According to RPBE//rev-vdW-DF2, the reaction CH2C* → CHC* + H* on Al-terminated Al3Ta(110) (remark: not checked against measurements) has an energy of reaction with all species adsorbed separately of 0.76 eV.
According to optB88-vdW//r2SCAN+rVV10, the reaction RuO4 → RuO4* (between the inhibitors) at a full inhibitor layer of benzotriazole (bound by benzotriazole → C6H4N3* + ½ H2; 5.0 per nm²), less one molecule per cell, on clean (100) surface of TiN (1.78 nm² surface unit cell) (remark: not checked against measurements) has an E(adsorbed products) − E(separated reactants) of -5.06 eV.
At the optB88-vdW//rev-vdW-DF2 level, the elementary step CH2N* + * → HCN* + H* on Co(0001) (remark: not checked against measurements) shows an energy of reaction with all species adsorbed separately of -0.11 eV.
At the rev-vdW-DF2 level, the elementary step CHCHO* + * → C2H2* + O* on Mo(110) (remark: not checked against measurements) shows an energy of reaction with all species adsorbed separately of -2.37 eV.
According to r2SCAN+rVV10//rev-vdW-DF2, the reaction Ru(CO)4* + O* → Ru(CO)3* + CO2* on Ru(0001) (remark: this method puts whole depositions too far uphill) has an energy of reaction with all species adsorbed separately of 0.99 eV.
According to rev-vdW-DF2//r2SCAN+rVV10, the reaction MoCl5 → MoCl4* + Cl* at a full inhibitor layer of 1,3-diisopropylimidazol-2-ylidene (bound by IiPr → C9H15N2* + ½ H2; 1.3 per nm²) on bare W(110) (1.48 nm² cell) (remark: not checked against measurements; other bonds change too; the inhibitors move aside, over an unknown barrier) has an E(adsorbed products) − E(separated reactants) of -6.15 eV.
According to rev-vdW-DF2 on r2SCAN+rVV10 geometries, the reaction Si-H + HF → Si-F + H2 of one molecule with one Si-H bond in SiN:H (amorphous, H content 20 at.%, model Si44N62H26) (average of 3 typical bonds) (remark: the same calculation in r2SCAN+rVV10 missed its lab check on reaction energies; the glass is a bond-switching model) has a reaction energy (relative to the gas-phase molecule and pristine glass, by-product in the gas phase, negative if exothermic) of -1.35 eV.
At the RPBE//rev-vdW-DF2 level, the reaction Al(CH3CH(CH2)CH3)3Cl* + CoCl* → Al(CH3CH(CH2)CH3)2Cl* + Co(CH3CH(CH2)CH3)Cl* on Al/Co-terminated CoAl(110) (remark: this method puts whole depositions too far uphill; the program warned about an electronic state) shows an energy of reaction with all species adsorbed separately of -0.25 eV.
According to RPBE//rev-vdW-DF2, the reaction IrI* → Ir* + I* on Al/Ir-terminated IrAl(110) (remark: this method puts whole depositions too far uphill) has an energy of reaction with all species adsorbed separately of 0.36 eV.
According to r2SCAN+rVV10, the reaction O-H* + Mo(C6H6)2 → O-Mo(C6H6)(C6H6·H)* on β-Si3N4(0001) with 6.0 × 10¹⁴ cm⁻² OH and 6.0 × 10¹⁴ cm⁻² NH (1.50 nm² surface unit cell) (remark: not checked against measurements; a structure isn't fully relaxed; the slab has a lower form) has an E(adsorbed products) − E(separated reactants) of -0.29 eV.
According to r2SCAN+rVV10//rev-vdW-DF2, the reaction H2* → 2 H* on Al/Ni-terminated NiAl(110) precovered with 8.5 O per nm² (0.94 nm² cell) (remark: not checked against measurements) has an energy of reaction with all species adsorbed separately of -0.12 eV.
According to ωB97M-V//r2SCAN+rVV10, the reaction O-H* + HfCp(OMe)3 → O-Hf(C5H5)(OMe)2* + MeOH (HfCp(OMe)3 = (cyclopentadienyl)trimethoxohafnium) at a full inhibitor layer of bis(dimethylamino)dimethylsilane (bound by SiMe2(NMe2)2 + H* → SiC4H12N* + C2H7N; 1.7 per nm²) on amorphous HfO2 with 6.7 OH per nm² (1.19 nm² cell) (remark: not checked against measurements; includes a rearrangement of the surface; one patch of a glass that a learned potential made) has an E(adsorbed products) − E(separated reactants) of -1.11 eV and a reaction energy from the separated reactants to the separated products of -0.43 eV.
At the optB88-vdW//rev-vdW-DF2 level, the dissociation of adsorbed CH2C into adsorbed CH2 and adsorbed atomic carbon on the Si-terminated (111) surface of C54 TiSi2 (remark: not checked against measurements; the surface itself rearranges) shows an energy of reaction with all species adsorbed separately of 0.06 eV.
According to RPBE//r2SCAN+rVV10, the reaction Hf(MeCp)2Me(OMe) → C14H19HfO* + H* (by C-H scission; Hf(MeCp)2Me(OMe) = methoxo(methyl)bis(methylcyclopentadienyl)hafnium) on Cu(111) (clean surface) (1.48 nm² surface unit cell) (remark: not checked against measurements) has a reaction energy from the separated reactants to the adsorbed products, with the surface annealed of 1.83 eV.
According to rev-vdW-DF2, the reaction CHCCHCO* → CHCCH* + CO* on Rh(111) (remark: not checked against measurements) has an energy of reaction with all species adsorbed separately of -0.75 eV.
According to rev-vdW-DF2, the reaction Al(CH3)2Cl* + ScBr3* → Al(CH3)2BrCl* + ScBr2* on Al/Sc-terminated Al3Sc(111) (remark: this method puts whole depositions too far uphill) has an energy of reaction with all species adsorbed separately of 1.08 eV.
At the RPBE//r2SCAN+rVV10 level, the reaction O-Hf(OEt)3* → O-Hf(OH)(OEt)2* + CH2=CH2 (alkene elimination; following O-H* + Hf(OEt)4 → O-Hf(OEt)3* + EtOH; the grafted Hf is bonded to one O and one OH of the surface) on hydroxylated α-cristobalite SiO2(101) with 4.9 single silanols per nm² (surface cell area 1.63 nm²) (remark: not checked against measurements) shows a reaction energy with products at infinite separation of 0.41 eV, an energy of reaction to the separated products, best of the sites examined of 0.30 eV, a pre-desorption reaction energy (to adsorbed products) of 0.57 eV and a desorption energy of the volatile product of -0.15 eV.
According to rev-vdW-DF2//r2SCAN+rVV10, the reaction H* + H* → H2(g) (recombinative desorption) at neighbouring atoms of two dimers in one row (Ge-H and Ge-H) on Ge(001)-2×1:H with one P substituent at the partner site of the first atom's dimer (P without H, 2.56 nm² supercell) (remark: not checked against measurements) has a reaction energy with products at infinite separation of 1.04 eV, a pre-desorption reaction energy (to adsorbed products) of 0.99 eV and a desorption energy of the volatile product of 0.06 eV.
At the r2SCAN+rVV10 level, the reaction O-H* + MoCp2H2 → O-MoH2(C5H5)* + CpH (MoCp2H2 = bis(cyclopentadienyl)dihydridomolybdenum) on amorphous MoO3 with 4.1 × 10¹⁴ OH/cm² (model of Mo native oxide) (1.46 nm² surface unit cell) (remark: not checked against measurements; one patch of a glass that a learned potential made) shows a reaction energy from the separated reactants to the separated products of -0.51 eV and an E(separated products) − E(separated reactants), with the surface annealed of -0.62 eV.
At the RPBE//rev-vdW-DF2 level, CNH2* → NH2* + C* on Al/Rh-terminated RhAl(110) (remark: not checked against measurements) shows an energy of reaction with all species adsorbed separately of 1.23 eV.
At the optB88-vdW//rev-vdW-DF2 level, the reaction SiN(CH3)2* → N(CH3)2* + Si* on Co/Si-terminated CoSi(100) (remark: not checked against measurements) shows an energy of reaction with all species adsorbed separately of -0.20 eV.
At the rev-vdW-DF2 level, MoOBr3(ads) → MoOBr2(ads) + Br(ads) on Si-terminated tetragonal MoSi2(112) (remark: this method puts whole depositions too far uphill) shows an energy of reaction with all species adsorbed separately of -0.54 eV.
At the rev-vdW-DF2 on r2SCAN+rVV10 geometries level, the reaction Si-O + HCl → Si-Cl + H-O of one molecule with one Si-O bond in OH-containing amorphous SiO2 (OH/Si molar ratio 1/6, cell composition Si36O75H6) (representative scissile bond of 1.64 Å, attacked Si center 4-fold coordinated by O, departing O 2-fold by Si with a bond angle of 132°) (remark: the same calculation in r2SCAN+rVV10 missed its lab check on reaction energies; the glass is a bond-switching model; includes a lasting rearrangement of the glass) shows a reaction energy ΔE referenced to the isolated molecule and the bare glass, negative if favorable of 0.49 eV.
According to rev-vdW-DF2, the reaction CH3N(CH3)CH2CH2NCH3* → CH3NCH2CHN(CH3)CH3* + H* on Ni/Si-terminated NiSi(111) (remark: not checked against measurements) has an energy of reaction with all species adsorbed separately of -0.46 eV.